At the r²SCAN level, Mg2B [R-3m] shows an interband ε2 (3 eV) of 4.3 and an interband ε2 (5 eV) of 1.1.